| Compound | Symmetry | Theory | Result |
|---|---|---|---|
| Bi1 Ti2 | I4/mmm | r²SCAN | interband ε2 (3 eV) 18; interband ε2 (5 eV) 11 |
| Co3 Mn1 Sc2 | P63/mmc | r²SCAN | interband ε2 (0.5 eV) 54; interband ε2 (0.75 eV) 66; interband ε2 (1 eV) 51; interband ε2 (1.25 eV) 36; interband ε2 (1.5 eV) 31; interband ε2 (2 eV) 22 |
| SrMgSn | P63mc | r²SCAN | interband ε2 (3 eV) 14; interband ε2 (5 eV) 4.3 |
| ZrTaMn2Ir2Al2 | P-4m2 | r²SCAN | interband ε2 (0.5 eV) 36; interband ε2 (0.75 eV) 41; interband ε2 (1 eV) 31; interband ε2 (1.25 eV) 25; interband ε2 (1.5 eV) 19; interband ε2 (2 eV) 18 |
| Al1 Ge2 Ni8 | Immm | r²SCAN | interband ε2 (3 eV) 9.0; interband ε2 (5 eV) 7.7 |
| Y2HfIr4Si3 | P-4m2 | r²SCAN | interband ε2 (0.5 eV) 37; interband ε2 (0.75 eV) 27; interband ε2 (1 eV) 27; interband ε2 (1.25 eV) 22; interband ε2 (1.5 eV) 14; interband ε2 (2 eV) 13 |
| palladium diantimonide | Pnnm | r²SCAN | interband ε2 (0.5 eV) 31; interband ε2 (0.75 eV) 27; interband ε2 (1 eV) 30; interband ε2 (1.25 eV) 26; interband ε2 (1.5 eV) 30; interband ε2 (2 eV) 34 |
| Mg2 Pd2 Sc3 | C2/m | r²SCAN | interband ε2 (3 eV) 8.6; interband ε2 (5 eV) 7.6 |